Calculated properties

RuH2(PF3)2 adsorbed on Al-terminated RuAl(100) with 7.4 × 10¹⁴ atoms/cm² of predeposited Al (1.07 nm² cell) was studied in RPBE//rev-vdW-DF2 (remark: the same calculation in rev-vdW-DF2 missed its lab check on clean surfaces), where its E_form using solid Ru and HF, PH3 and H2 gases as references equals -4.69 eV.